Relaxed structures from a DFT study of Ga on Al's site next to a vacancy of O in Al2O3 (R-3c)

They can include metastable forms and reference structures, such as a clean host or a free molecule. Learned potentials proposed many of the starting structures, and made any amorphous part.

A periodic cell (Al75GaO113, charge -2), relaxed in HSE06:
189
Lattice="4.7596 10.9917 -4.3321 7.1393 -9.6178 -4.3321 -11.8989 -1.374 -4.3321" pbc="T T T"
Al 0.005 -0.007 -11.063
Al -0.036 -2.767 -10.6
Al -2.375 1.376 -10.588
Al 2.383 1.382 -10.565
O -0.922 -4.138 -9.752
O -3.11 2.862 -9.751
O -0.916 4.121 -9.763
O -3.107 5.377 -9.754
O -3.155 -5.266 -9.71
O 1.632 -2.859 -9.75
O -3.113 -2.806 -9.741
O -0.726 -1.259 -9.744
O 4.03 -1.27 -9.74
O -3.303 0.014 -9.742
O 1.461 -0.003 -9.731
O 6.225 0.006 -9.741
O 4.038 1.237 -9.709
O -0.732 1.26 -9.736
O 1.65 2.863 -9.728
Al -4.751 -5.505 -8.962
Al -0.045 -5.536 -8.93
Al -2.38 -1.369 -8.908
Al 2.374 -1.38 -8.902
Al 7.148 -1.348 -8.899
Al -4.765 2.745 -8.9
Al -0.001 2.75 -8.901
Al 4.758 2.75 -8.895
Al -2.366 6.861 -8.915
Al -4.755 -8.282 -8.465
Al -2.41 -4.126 -8.454
Al 2.347 -4.12 -8.43
Al -4.761 0.003 -8.42
Al 0 0.005 -8.42
Al 4.751 0.008 -8.407
Al 9.531 -0.01 -8.408
Al -2.383 4.121 -8.433
Al 2.383 4.126 -8.423
Al -4.769 8.194 -8.423
O -6.409 -8.361 -7.579
O -4.007 -6.797 -7.626
O 0.744 -6.754 -7.56
O -6.215 -5.492 -7.578
O -1.457 -5.504 -7.577
O 3.272 -5.486 -7.585
O -4.039 -4.233 -7.553
O 0.717 -4.231 -7.578
O 5.437 -4.194 -7.624
O -6.395 -2.64 -7.583
O -1.654 -2.635 -7.584
O 3.09 -2.628 -7.586
O 7.845 -2.608 -7.601
O -3.832 -1.361 -7.573
O 0.913 -1.371 -7.576
O 5.673 -1.354 -7.579
O 10.436 -1.39 -7.58
O -6.402 -0.113 -7.587
O -1.648 -0.106 -7.577
O 3.097 -0.108 -7.57
O 7.867 -0.092 -7.587
O -4.023 1.487 -7.588
O 0.724 1.488 -7.578
O 5.489 1.492 -7.571
O 10.246 1.482 -7.567
O -6.218 2.737 -7.576
O -1.461 2.745 -7.602
O 3.304 2.749 -7.583
O 8.061 2.753 -7.579
O -4.033 4.009 -7.585
O 0.727 4.012 -7.601
O 5.491 4.013 -7.577
O -6.407 5.602 -7.594
O -1.654 5.623 -7.613
O 3.109 5.619 -7.601
O -3.838 6.855 -7.581
O 0.923 6.885 -7.614
O -6.414 8.119 -7.575
O -1.648 8.138 -7.587
O -4.014 9.676 -7.552
O -3.832 -9.631 -7.537
O -1.533 -8.383 -7.412
Al 0.008 5.506 -6.775
Al -7.13 -6.87 -6.75
Al -2.361 -6.887 -6.735
Al 2.374 -6.872 -6.734
Al 9.503 -2.904 -6.741
Al -4.735 -2.753 -6.738
Al -0.01 -2.75 -6.743
Al 4.749 -2.725 -6.745
Al -7.169 1.376 -6.702
Al -2.376 1.385 -6.739
Al 2.371 1.391 -6.724
Al 7.137 1.38 -6.732
Al -4.778 5.488 -6.739
Al 4.748 5.495 -6.737
Al -2.359 9.613 -6.718
Al 2.392 -9.614 -6.253
Al -4.755 -5.492 -6.284
Al 0 -5.494 -6.267
Al 4.697 -5.466 -6.272
Al -7.09 -1.411 -6.268
Al -2.372 -1.368 -6.261
Al 2.369 -1.365 -6.255
Al 7.163 -1.376 -6.254
Al -4.769 2.742 -6.258
Al -2.395 6.872 -6.272
Al 2.383 6.879 -6.266
Al 7.14 6.856 -6.261
Al 0.008 2.779 -6.244
Al 4.746 2.759 -6.242
Ga -9.812 1.826 -5.728
O -0.816 4.275 -5.53
O 1.435 5.54 -5.491
O 4.053 6.782 -5.472
O 4.038 -9.719 -5.41
O 1.649 -8.133 -5.405
O 6.425 -8.123 -5.38
O 3.819 -6.869 -5.417
O -0.913 -6.848 -5.382
O -3.109 -5.614 -5.429
O 1.648 -5.602 -5.409
O 6.275 -5.542 -5.409
O -5.481 -4.013 -5.417
O -0.727 -4.002 -5.419
O 3.994 -3.982 -5.425
O -8.046 -2.777 -5.422
O -3.28 -2.747 -5.422
O 1.449 -2.739 -5.414
O 6.192 -2.73 -5.421
O -10.234 -1.566 -5.398
O -5.438 -1.509 -5.418
O -0.728 -1.473 -5.412
O 4.021 -1.473 -5.414
O -3.092 0.117 -5.411
O 1.644 0.111 -5.409
O 6.413 0.116 -5.416
O -5.627 1.374 -5.401
O -0.921 1.396 -5.411
O 3.839 1.368 -5.419
O -7.834 2.552 -5.358
O -3.116 2.642 -5.425
O 1.662 2.634 -5.428
O 6.41 2.639 -5.415
O -5.504 4.231 -5.418
O 4.022 4.23 -5.419
O -3.33 5.504 -5.429
O 6.22 5.487 -5.42
O -0.748 6.803 -5.443
O 6.415 8.323 -5.412
O 1.658 8.373 -5.421
O 3.847 9.635 -5.415
O -7.669 -0.001 -5.342
Al 4.764 -8.236 -4.569
Al -2.377 -4.124 -4.584
Al 2.366 -4.113 -4.571
Al -4.744 -0.003 -4.571
Al -0.001 0.016 -4.555
Al 4.76 0.01 -4.571
Al -2.397 4.139 -4.597
Al 4.748 8.235 -4.578
Al -9.377 -0.133 -4.532
Al 2.336 4.169 -4.441
Al -0.058 5.577 -4.177
Al 2.376 -6.867 -4.091
Al -4.75 -2.74 -4.099
Al -0.001 -2.738 -4.091
Al 4.765 -2.749 -4.099
Al -7.11 1.361 -4.063
Al -2.378 1.39 -4.091
Al 2.369 1.371 -4.086
Al 4.745 5.485 -4.104
O 0.745 4.179 -3.556
O 3.128 5.447 -3.381
O 3.113 -5.384 -3.253
O 0.927 -4.124 -3.26
O 3.111 -2.863 -3.25
O -1.649 -2.846 -3.257
O -1.694 2.893 -3.268
O -4.01 -1.26 -3.248
O 0.731 -1.259 -3.249
O -6.176 -0.01 -3.215
O -1.454 0.02 -3.243
O 3.31 -0.013 -3.244
O -4.018 1.267 -3.239
O 0.723 1.277 -3.235
O 3.087 2.793 -3.218
Al -0.016 2.976 -2.502
Al -2.359 -1.361 -2.398
Al 2.383 -1.382 -2.402
Al 0.025 0.056 -1.913

A periodic cell (Al75GaO113), relaxed in HSE06:
189
Lattice="4.7596 10.9917 -4.3321 7.1393 -9.6178 -4.3321 -11.8989 -1.374 -4.3321" pbc="T T T"
Al -0.007 0.003 -11.064
Al 2.389 1.362 -10.69
Al 0.004 -2.742 -10.592
Al -2.395 1.373 -10.578
O -0.922 -4.122 -9.75
O 1.656 2.86 -9.752
O -0.925 4.119 -9.751
O -3.101 -5.401 -9.749
O -3.11 -2.868 -9.746
O 1.653 -2.854 -9.748
O -0.736 -1.264 -9.748
O 4.047 -1.276 -9.716
O -3.307 -0.005 -9.746
O 1.444 0.007 -9.745
O 6.223 -0.001 -9.745
O -0.751 1.263 -9.734
O 4.034 1.265 -9.743
O -3.117 2.864 -9.741
O -3.112 5.389 -9.747
Al -4.748 -5.502 -8.902
Al 0.005 -5.496 -8.901
Al -2.379 -1.377 -8.903
Al 2.379 -1.36 -8.915
Al 7.138 -1.374 -8.905
Al 0.01 2.743 -8.914
Al 4.752 2.743 -8.914
Al -4.763 2.75 -8.904
Al -2.394 6.881 -8.897
Al -2.373 -4.123 -8.42
Al 2.379 -4.115 -8.426
Al -4.755 -0.001 -8.428
Al 0.003 0.002 -8.428
Al 4.757 0.001 -8.428
Al 9.519 -0.003 -8.424
Al -2.379 4.123 -8.417
Al 2.379 4.115 -8.428
Al -4.748 8.331 -8.408
Al -4.836 -8.255 -8.342
O -6.459 -8.351 -7.568
O -1.639 -8.318 -7.569
O -4.028 -6.773 -7.6
O 0.728 -6.758 -7.585
O -6.215 -5.507 -7.585
O -1.457 -5.49 -7.578
O 3.302 -5.493 -7.581
O -4.03 -4.242 -7.583
O 0.729 -4.232 -7.582
O 5.495 -4.243 -7.569
O -6.409 -2.639 -7.583
O -1.651 -2.637 -7.582
O 3.108 -2.639 -7.575
O 7.872 -2.643 -7.578
O -3.836 -1.378 -7.583
O 0.922 -1.373 -7.58
O 5.688 -1.377 -7.576
O 10.443 -1.37 -7.582
O -6.4 -0.115 -7.594
O -1.651 -0.114 -7.579
O 3.107 -0.113 -7.577
O 7.87 -0.117 -7.58
O -4.029 1.488 -7.585
O 0.726 1.488 -7.578
O 5.487 1.484 -7.58
O 10.236 1.492 -7.585
O 3.302 2.75 -7.577
O 8.049 2.744 -7.582
O -6.213 2.755 -7.587
O -1.457 2.75 -7.577
O -4.03 4.016 -7.579
O 0.728 4.011 -7.58
O 5.486 4.011 -7.581
O -6.41 5.614 -7.583
O -1.651 5.605 -7.578
O 3.104 5.608 -7.579
O -3.837 6.881 -7.585
O 0.923 6.868 -7.579
O -6.416 8.142 -7.585
O -1.643 8.128 -7.574
O -3.898 -9.589 -7.542
O -4.01 9.695 -7.504
Al 2.381 1.373 -6.751
Al -7.162 -6.857 -6.723
Al -2.377 -6.871 -6.73
Al 2.374 -6.871 -6.743
Al -4.76 -2.75 -6.738
Al 0.001 -2.747 -6.741
Al 4.759 -2.747 -6.739
Al 9.524 -2.734 -6.739
Al -7.11 1.372 -6.743
Al -2.38 1.373 -6.745
Al 7.133 1.367 -6.741
Al -4.756 5.511 -6.746
Al -0.002 5.496 -6.74
Al 4.759 5.498 -6.744
Al -2.386 9.616 -6.732
Al 2.373 -9.619 -6.262
Al -4.766 -5.493 -6.252
Al 0 -5.495 -6.257
Al 4.751 -5.495 -6.257
Al -7.138 -1.374 -6.256
Al -2.382 -1.376 -6.259
Al 2.381 -1.375 -6.262
Al 7.138 -1.379 -6.257
Al -0.002 2.747 -6.264
Al 4.763 2.747 -6.264
Al -9.483 2.782 -6.3
Al -4.754 2.759 -6.257
Al -2.38 6.875 -6.256
Al 2.382 6.87 -6.257
Al 7.131 6.882 -6.254
O 4.028 -9.73 -5.42
O 1.652 -8.129 -5.417
O 6.428 -8.116 -5.412
O -0.919 -6.858 -5.404
O 3.841 -6.87 -5.414
O -3.114 -5.606 -5.419
O 1.653 -5.606 -5.416
O 6.455 -5.644 -5.413
O -5.495 -4.01 -5.415
O -0.729 -4.008 -5.415
O 4.037 -4.016 -5.41
O -3.303 -2.751 -5.417
O 6.222 -2.76 -5.414
O -8.062 -2.734 -5.416
O 1.457 -2.747 -5.415
O -10.267 -1.486 -5.435
O -5.485 -1.487 -5.418
O -0.732 -1.486 -5.417
O 4.034 -1.489 -5.414
O -7.819 0.134 -5.443
O -3.108 0.112 -5.416
O 1.65 0.115 -5.414
O 6.412 0.107 -5.418
O -5.667 1.385 -5.418
O -0.921 1.374 -5.411
O 3.837 1.374 -5.418
O -7.863 2.645 -5.427
O -3.105 2.638 -5.418
O 1.651 2.637 -5.415
O 6.411 2.636 -5.417
O -5.486 4.241 -5.416
O -0.724 4.229 -5.404
O 4.035 4.236 -5.419
O -3.3 5.499 -5.413
O 1.458 5.491 -5.408
O 6.216 5.501 -5.416
O -0.725 6.751 -5.41
O 4.033 6.763 -5.415
O 1.65 8.353 -5.415
O 6.41 8.368 -5.423
O 3.829 9.618 -5.417
Ga -9.699 0.346 -4.955
Al 4.738 -8.254 -4.569
Al -2.381 -4.124 -4.573
Al 2.378 -4.12 -4.57
Al -4.764 0.002 -4.575
Al -0.002 -0.006 -4.58
Al 4.763 0 -4.574
Al -2.386 4.125 -4.578
Al 2.39 4.118 -4.595
Al 4.775 8.255 -4.573
Al 2.371 -6.868 -4.091
Al -4.762 -2.749 -4.09
Al -0.003 -2.748 -4.095
Al 4.762 -2.75 -4.09
Al -7.153 1.358 -4.083
Al -2.39 1.367 -4.103
Al 2.385 1.373 -4.107
Al 0.002 5.496 -4.09
Al 4.766 5.506 -4.099
O 0.919 -4.119 -3.251
O -1.653 -2.859 -3.25
O 3.109 -2.857 -3.25
O -4.028 -1.262 -3.252
O 0.724 -1.257 -3.26
O 3.302 0.007 -3.25
O -1.67 2.858 -3.254
O 3.12 2.863 -3.256
O 3.108 5.391 -3.26
O 3.099 -5.381 -3.247
O -6.209 -0.002 -3.25
O -1.456 0.007 -3.246
O -4.03 1.263 -3.25
O 0.736 1.281 -3.235
O 0.93 4.101 -3.223
Al -2.385 -1.377 -2.409
Al 2.377 -1.371 -2.401
Al -0.053 2.744 -2.44
Al -0.009 -0.013 -1.929

A periodic cell (Al75GaO113, charge +1, net moment 1 μB), relaxed in HSE06:
189
Lattice="4.7596 10.9917 -4.3321 7.1393 -9.6178 -4.3321 -11.8989 -1.374 -4.3321" pbc="T T T"
Al 0.014 0.001 -11.082
Al 0.021 -2.762 -10.61
Al -2.378 1.378 -10.588
Al 2.385 1.377 -10.589
O -3.107 -5.374 -9.756
O 1.657 -2.861 -9.752
O -0.688 -1.266 -9.761
O -0.928 -4.107 -9.741
O -3.126 -2.828 -9.707
O 4.034 -1.263 -9.746
O -3.317 -0.024 -9.704
O 1.462 0.003 -9.747
O 6.218 0 -9.743
O -0.736 1.247 -9.732
O 4.033 1.262 -9.747
O -3.111 2.855 -9.746
O 1.648 2.857 -9.745
O -0.925 4.114 -9.745
O -3.107 5.38 -9.747
Al -2.287 -1.374 -8.981
Al -4.762 -5.505 -8.91
Al 0.001 -5.496 -8.906
Al 2.385 -1.377 -8.911
Al 7.138 -1.375 -8.907
Al -0.001 2.746 -8.903
Al 4.759 2.75 -8.915
Al -4.76 2.789 -8.911
Al -2.38 6.868 -8.901
Al -4.847 0.107 -8.514
Al -4.76 -8.245 -8.422
Al -2.373 -4.133 -8.431
Al 2.383 -4.123 -8.428
Al 0.017 0.005 -8.426
Al 4.754 -0.002 -8.428
Al 9.522 -0.002 -8.426
Al -2.372 4.122 -8.422
Al 2.376 4.118 -8.424
Al -4.754 8.245 -8.424
O -3.837 -9.616 -7.58
O -6.411 -8.36 -7.577
O -1.653 -8.354 -7.58
O -4.033 -6.763 -7.581
O 0.73 -6.756 -7.581
O -6.215 -5.492 -7.578
O -1.454 -5.494 -7.583
O 3.303 -5.499 -7.585
O -4.004 -4.276 -7.594
O 0.725 -4.231 -7.589
O 5.488 -4.233 -7.58
O -6.472 -2.626 -7.599
O -1.708 -2.603 -7.571
O 3.105 -2.636 -7.586
O 7.869 -2.629 -7.572
O 0.909 -1.377 -7.582
O 5.684 -1.367 -7.572
O 10.44 -1.372 -7.572
O -1.718 -0.16 -7.586
O -6.405 -0.104 -7.583
O 3.102 -0.113 -7.583
O 7.87 -0.112 -7.573
O -4.046 1.468 -7.589
O 0.719 1.478 -7.574
O 5.484 1.483 -7.582
O 10.243 1.48 -7.564
O -6.216 2.75 -7.588
O -1.464 2.735 -7.581
O 3.298 2.745 -7.583
O 8.065 2.743 -7.574
O -4.028 4.003 -7.582
O 0.724 4.004 -7.58
O 5.484 4.01 -7.588
O -6.408 5.606 -7.583
O -1.65 5.604 -7.576
O 3.11 5.607 -7.583
O -3.834 6.869 -7.583
O 0.93 6.873 -7.579
O -6.406 8.13 -7.588
O -1.65 8.133 -7.579
O -4.03 9.732 -7.581
Ga -4.745 -2.715 -6.804
Al 7.132 1.371 -6.781
Al -7.139 -6.869 -6.74
Al -2.382 -6.869 -6.74
Al 2.382 -6.872 -6.741
Al 0.02 -2.762 -6.734
Al 9.522 -2.755 -6.749
Al 4.756 -2.748 -6.744
Al -7.145 1.386 -6.73
Al -2.398 1.37 -6.742
Al 2.377 1.372 -6.737
Al -4.751 5.495 -6.741
Al 0.002 5.495 -6.738
Al 4.759 5.498 -6.743
Al -2.379 9.618 -6.74
Al 2.381 -9.622 -6.255
Al 0 -5.502 -6.258
Al 4.758 -5.497 -6.26
Al 2.38 -1.374 -6.26
Al 7.133 -1.373 -6.256
Al -9.522 2.749 -6.26
Al -0.007 2.745 -6.255
Al -4.769 2.751 -6.254
Al 4.742 2.758 -6.274
Al -2.376 6.869 -6.257
Al 2.379 6.872 -6.253
Al 7.143 6.876 -6.262
Al -4.762 -5.502 -6.248
Al -7.156 -1.365 -6.249
Al -2.279 -1.38 -6.163
O -3.127 0.08 -5.452
O 4.032 -9.73 -5.41
O 1.655 -8.134 -5.415
O 6.41 -8.134 -5.412
O -0.925 -6.87 -5.418
O 3.837 -6.872 -5.415
O -3.107 -5.607 -5.414
O 1.651 -5.609 -5.419
O 6.408 -5.61 -5.416
O -5.48 -4.023 -5.39
O -0.727 -4.003 -5.425
O 4.031 -4.012 -5.417
O 1.465 -2.753 -5.418
O -8.061 -2.747 -5.414
O -3.261 -2.715 -5.389
O 6.217 -2.743 -5.407
O -10.245 -1.483 -5.412
O -5.505 -1.459 -5.402
O -0.676 -1.483 -5.398
O 4.025 -1.488 -5.425
O -7.871 0.121 -5.416
O 1.658 0.114 -5.414
O 6.415 0.122 -5.385
O -10.444 1.377 -5.415
O -5.685 1.38 -5.414
O -0.932 1.355 -5.423
O 3.84 1.38 -5.417
O -7.87 2.642 -5.416
O -3.113 2.621 -5.42
O 1.647 2.635 -5.415
O 6.406 2.667 -5.443
O -5.49 4.236 -5.418
O -0.731 4.229 -5.414
O 4.028 4.238 -5.419
O -3.301 5.491 -5.418
O 1.455 5.498 -5.414
O 6.214 5.507 -5.42
O -0.727 6.757 -5.411
O 4.03 6.761 -5.415
O 1.652 8.357 -5.411
O 6.414 8.357 -5.418
O 3.837 9.62 -5.411
Al 4.761 -8.243 -4.574
Al -2.368 -4.134 -4.56
Al 2.38 -4.128 -4.576
Al -9.52 0.004 -4.571
Al -4.765 0.01 -4.563
Al 0.023 0.014 -4.553
Al 4.732 -0.006 -4.576
Al -2.38 4.119 -4.576
Al 2.377 4.124 -4.576
Al 4.765 8.246 -4.582
Al 2.379 -6.869 -4.094
Al 4.747 -2.763 -4.102
Al -4.761 -2.749 -4.091
Al 0.016 -2.749 -4.077
Al -7.142 1.377 -4.086
Al -2.373 1.378 -4.087
Al 2.379 1.386 -4.09
Al -0.002 5.497 -4.09
Al 4.754 5.499 -4.096
O 3.11 -5.386 -3.251
O 0.925 -4.125 -3.252
O 3.104 -2.861 -3.252
O -1.459 -0.003 -3.256
O -4.025 1.259 -3.257
O -1.649 2.86 -3.252
O 3.11 2.866 -3.25
O 3.11 5.386 -3.251
O -1.641 -2.858 -3.247
O -4.031 -1.261 -3.247
O 0.734 -1.257 -3.241
O -6.217 0.005 -3.245
O 3.294 0.014 -3.247
O 0.727 1.267 -3.249
O 0.923 4.125 -3.248
Al -2.38 -1.375 -2.405
Al 2.382 -1.372 -2.404
Al 0 2.752 -2.404
Al 0.003 0 -1.916

A periodic cell (Al75GaO113, charge +2), relaxed in HSE06:
189
Lattice="4.7596 10.9917 -4.3321 7.1393 -9.6178 -4.3321 -11.8989 -1.374 -4.3321" pbc="T T T"
Al 0.022 0.003 -11.091
Al 0.03 -2.768 -10.619
Al -2.374 1.381 -10.591
Al 2.386 1.376 -10.589
O 1.66 -2.862 -9.752
O -0.658 -1.264 -9.78
O 4.037 1.262 -9.752
O -3.118 -5.357 -9.739
O -0.94 -4.097 -9.742
O -3.143 -2.798 -9.682
O 4.038 -1.263 -9.742
O -3.332 -0.021 -9.693
O 1.471 0.005 -9.746
O 6.224 0 -9.749
O -0.733 1.242 -9.735
O -3.116 2.853 -9.748
O 1.648 2.854 -9.745
O -0.933 4.086 -9.739
O -3.116 5.368 -9.741
Al -2.239 -1.359 -9.031
Al -4.774 -5.501 -8.909
Al -0.009 -5.486 -8.909
Al 2.387 -1.378 -8.909
Al 7.141 -1.374 -8.903
Al 0.002 2.731 -8.895
Al -4.763 2.83 -8.918
Al 4.758 2.752 -8.924
Al -2.417 6.843 -8.871
Al -4.903 0.209 -8.584
Al -4.759 -8.246 -8.425
Al -2.404 -4.122 -8.418
Al 2.385 -4.125 -8.427
Al 0.031 0.008 -8.431
Al 4.754 -0.001 -8.426
Al 9.526 -0.001 -8.429
Al -2.37 4.113 -8.416
Al 2.372 4.11 -8.422
Al -4.755 8.251 -8.424
O -3.834 -9.614 -7.583
O -6.411 -8.361 -7.578
O -1.648 -8.355 -7.583
O -4.029 -6.756 -7.579
O 0.724 -6.754 -7.584
O -6.216 -5.502 -7.571
O -1.467 -5.483 -7.582
O 3.304 -5.5 -7.586
O -4.054 -4.217 -7.563
O 0.723 -4.231 -7.594
O 5.49 -4.234 -7.579
O -6.388 -2.647 -7.574
O -1.719 -2.592 -7.598
O 3.109 -2.634 -7.582
O 7.873 -2.623 -7.564
O 0.911 -1.375 -7.584
O 5.688 -1.359 -7.564
O 10.438 -1.368 -7.571
O -6.383 -0.1 -7.588
O -1.74 -0.145 -7.627
O 3.107 -0.115 -7.578
O 7.873 -0.109 -7.575
O -4.056 1.47 -7.6
O 0.72 1.473 -7.57
O 5.484 1.484 -7.586
O 10.242 1.478 -7.561
O -1.464 2.731 -7.58
O 3.296 2.742 -7.586
O 8.068 2.745 -7.583
O -6.218 2.753 -7.594
O -4.03 4.004 -7.582
O 0.722 3.998 -7.578
O 5.475 4.017 -7.602
O -6.409 5.607 -7.586
O -1.66 5.595 -7.559
O 3.105 5.608 -7.588
O -3.838 6.87 -7.577
O 0.927 6.86 -7.57
O -6.404 8.131 -7.597
O -1.654 8.131 -7.574
O -4.027 9.732 -7.581
Al -2.402 1.377 -6.756
Al 7.135 1.376 -6.816
Al -7.155 -6.877 -6.741
Al -2.369 -6.874 -6.74
Al 2.379 -6.87 -6.746
Al 0.037 -2.764 -6.741
Al 4.762 -2.751 -6.745
Al 9.527 -2.752 -6.747
Al -7.148 1.395 -6.729
Al 2.38 1.368 -6.733
Al -4.755 5.494 -6.737
Al -0.004 5.478 -6.724
Al 4.757 5.503 -6.748
Al -2.384 9.619 -6.733
Al -4.921 -2.971 -6.578
Al 2.384 -9.616 -6.255
Al -0.001 -5.498 -6.262
Al 4.759 -5.499 -6.26
Al -7.153 -1.362 -6.256
Al 2.392 -1.375 -6.255
Al 7.133 -1.368 -6.251
Al -9.527 2.756 -6.253
Al -4.774 2.753 -6.252
Al 4.727 2.772 -6.29
Al 7.141 6.881 -6.267
Al -4.76 -5.587 -6.243
Al -0.007 2.738 -6.249
Al -2.378 6.863 -6.237
Al 2.375 6.867 -6.248
Ga -2.272 -1.397 -6.086
O -5.46 -1.514 -5.476
O -3.171 0.111 -5.464
O 6.397 2.718 -5.484
O 4.035 -9.731 -5.417
O 1.652 -8.135 -5.422
O 6.414 -8.137 -5.414
O -0.928 -6.868 -5.422
O 3.835 -6.873 -5.418
O -3.114 -5.62 -5.412
O 1.649 -5.608 -5.424
O 6.408 -5.611 -5.412
O -0.739 -3.992 -5.437
O 4.038 -4.012 -5.416
O -8.044 -2.751 -5.413
O -3.366 -2.794 -5.446
O 1.48 -2.761 -5.421
O 6.218 -2.742 -5.408
O -10.232 -1.48 -5.415
O -0.605 -1.485 -5.382
O 4.041 -1.486 -5.41
O -7.861 0.117 -5.42
O 1.675 0.115 -5.405
O 6.432 0.14 -5.359
O -0.939 1.342 -5.428
O -10.441 1.381 -5.412
O -5.691 1.376 -5.419
O 3.854 1.384 -5.414
O -7.875 2.646 -5.416
O -3.114 2.622 -5.424
O 1.65 2.631 -5.412
O -5.496 4.236 -5.42
O -0.728 4.224 -5.409
O 4.021 4.247 -5.423
O -3.304 5.489 -5.413
O 1.453 5.496 -5.409
O 6.204 5.523 -5.425
O -0.727 6.757 -5.404
O 4.025 6.77 -5.421
O 1.652 8.359 -5.417
O 6.421 8.361 -5.419
O 3.839 9.62 -5.418
O -5.515 -4.106 -5.347
Al 4.763 -8.241 -4.579
Al -2.369 -4.156 -4.561
Al 2.388 -4.132 -4.582
Al -9.515 0.006 -4.572
Al -4.787 0.001 -4.567
Al 4.746 -0.005 -4.574
Al -2.379 4.119 -4.574
Al 2.374 4.123 -4.573
Al 4.77 8.248 -4.586
Al 0.044 0.03 -4.54
Al 2.375 -6.866 -4.102
Al 4.753 -2.764 -4.105
Al 0.03 -2.749 -4.072
Al -7.142 1.382 -4.088
Al -2.376 1.386 -4.083
Al 2.396 1.387 -4.089
Al 0.001 5.498 -4.08
Al 4.745 5.503 -4.099
Al -4.763 -2.762 -4.006
O 3.104 -5.387 -3.254
O 0.925 -4.121 -3.255
O -1.657 -2.851 -3.278
O -4.024 -1.265 -3.263
O -6.214 -0.013 -3.267
O -1.459 -0.005 -3.268
O -4.031 1.254 -3.259
O -1.647 2.859 -3.252
O 3.116 -2.859 -3.249
O 0.746 -1.255 -3.232
O 3.327 0.005 -3.247
O 0.738 1.268 -3.246
O 3.113 2.866 -3.249
O 0.925 4.127 -3.241
O 3.106 5.388 -3.246
Al -2.37 -1.371 -2.402
Al 2.392 -1.374 -2.4
Al 0.003 2.752 -2.403
Al 0.013 0 -1.912
